Computed values

crystal, symmetry, functional, result
monoclinic Si9C, #8, GFN1-xTB (tight binding), min. optical phonon freq. at Γ (imag. as negative) 115.6 cm^-1
tetragonal Th3Pb2, #127, SevenNet-l3i5 (machine-learned potential), bulk modulus B 73 GPa